compound & symmetry & case & method & result \\
\hline
BaIrTlH6 & F-43m & - & HSE06 & theoretical smallest direct gap 2.74 eV \\
Rb4RaSrAg2 & R3m & - & r²SCAN+rVV10 & magnetic moment 0.0 μB/atom \\
NaNbTe2 & P63/mmc & - & r²SCAN+rVV10 with independent particles and G0W0's gap, at 1064 nm & double refraction at 1064 nm (if that is longer than the direct-gap wavelength) 1.993; sub-direct-gap refractive index n(1064 nm) 4.62 \\
K$_3$P$_5$N$_6$F$_{10}$ & R$\bar{3}$, rhombohedral & - & r2SCAN & E$_f$ -2.0 eV atom⁻¹ \\
RbSbB$_6$O$_{12}$ & R$\bar{3}$, rhombohedral & - & r²SCAN, of the electrons alone, at long wavelengths & Δn 0.159; refractive index n 1.533 \\
KBrO3 & R3m & compare: mixture & LDA & theoretical LDA band gap 3.19 eV \\
RbIrS2 & R-3m & temperature: 300 & r2SCAN & phonon thermal conductivity κ$_{ph}$ in the direction where it is highest, from the Boltzmann equation with r2SCAN at 300 K 14.32 W m⁻¹ K⁻¹; smallest principal value of the lattice thermal conductivity tensor at 300 K calculated with the r²SCAN functional 3.70 W m⁻¹ K⁻¹; r2SCAN anisotropy ratio (max/min) of the lattice thermal conductivity κ$_L$ at 300 K 3.9; directionally averaged lattice thermal conductivity κ$_l$ at 300 K for a monoisotopic composition (Peierls–Boltzmann equation, r2SCAN) 10.99 W m⁻¹ K⁻¹; r2SCAN average phonon linewidth-to-frequency ratio at 300 K 0.8 %; coherence fraction κ$_C$/(κ$_P$ + κ$_C$) at 300 K from r2SCAN BTE calculations 1 % \\
AgBr & Cmcm & - & vdW-DF-cx & magnetic moment 0.0 μB/atom \\